Task: estimate the DFT (r2SCAN) result for Fe<sub>2</sub>Pd<sub>7</sub> in Fmmm (magnetic moments reversed on every other (010) plane).
Answer: net spin moment 0.00 μB/atom

Q: What does DFT (r2SCAN) give for Ag<sub>2</sub>Te<sub>2</sub>S in C2/m (-3% [010] uniaxial strain)?
A: The average DOS within approximately ±0.2 eV of the Fermi level is 0.399 states/eV per atom, the strain energy per atom is 1.402 meV atom⁻¹ and the tension-positive uniaxial stress is -0.633 GPa.

Q: What does DFT-PBEsol give for MgCoZn<sub>2</sub>O<sub>6</sub> in R3 (under 5 GPa)?
A: The largest local magnetic moment (spin contribution) is 1.111 μB.

Task: estimate the DFT (r2SCAN) result for CaAuMg3 in I4mm.
Answer: average DOS within approximately ±0.2 eV of the Fermi level 0.539 states/eV per atom

Q: What does DFT-PBEsol give for FePdAl2 in P4/mmm?
A: The volume is 12.6 Å³/atom.

Q: What does SevenNet-l3i5 (machine-learned potential) give for V<sub>3</sub>AlN<sub>2</sub> in P6<sub>3</sub>/mmc?
A: The bulk modulus K is 183 GPa.

Task: estimate the DFT (r2SCAN) result for Y<sub>4</sub>ZnPdAu<sub>2</sub>Al<sub>8</sub> in Cm (+1.5% [001] uniaxial strain).
Answer: longest Zn bond length in the first coordination shell 3.101 Å and mean transverse normal strain -0.345 %

Task: estimate the DFT (r2SCAN) result for MnRhAgSn in F-43m.
Answer: average DOS within approximately ±0.2 eV of the Fermi level 0.446 states/eV per atom, mean Fermi speed 7.037 10⁵ m/s, electron spin polarization in an energy window around E<sub>F</sub> -9.06 %, G<sub>H</sub> 28.39 GPa, modulus of elasticity (Hill average) 79.53 GPa and single-crystal elastic constant C11 141.4 GPa

Q: What does r2SCAN+rVV10+SOC give for SrAu3Pb in P4/nmm?
A: The average DOS within approximately ±0.2 eV of the Fermi level is 0.411 states/eV per atom.

Q: What does DFT-PBEsol give for Ca<sub>2</sub>Co<sub>2</sub>N<sub>3</sub> in C2/m (under 5 GPa)?
A: The a-axis lattice constant is 9.755 Å, the lattice parameter b is 3.255 Å, the c is 5.422 Å, the density ρ is 4.846 g/cc, the mean distance to the closest neighbouring atom is 1.989 Å and the d<sub>min</sub>(Co–first shell) is 1.832 Å.

Q: What does DFT-PBEsol give for Na<sub>2</sub>YLaO<sub>4</sub> in P2/m?
A: The transverse acoustic velocity v<sub>T</sub> in polycrystalline form is 3.062 km s⁻¹ and the elastic Debye temperature θ<sub>D</sub> is 412.9 K.

Q: What does hybrid DFT (HSE06) give for V<sub>2</sub>B in I4/mcm (remark: doubtful: it includes the strain energy of another functional's geometry)?
A: The ΔE<sub>f</sub> is -0.68 eV atom⁻¹.

Q: What does vdW-DF give for Ni<sub>2</sub>Pd<sub>2</sub>Au<sub>3</sub>In<sub>2</sub> in P1 (atomic ordering with Cm symmetry)?
A: The average DOS within approximately ±0.4 eV of the Fermi level is 0.563 states/eV per atom.

Q: What does DFT-PBEsol give for CaCu<sub>4</sub>In<sub>2</sub>Sn in R-3m?
A: The volume is 18.9 Å³/atom.

Task: estimate the DFT-PBEsol result for Nb<sub>3</sub>W in Immm.
Answer: volume 17.0 Å³/atom

Task: estimate the DFT (LDA) result for PtS<sub>2</sub> in P6<sub>3</sub>mc.
Answer: electron effective mass m* 0.26 m_e